HSE gives Sn₃SeTeS (C2) a calculated band gap of 0.0 eV.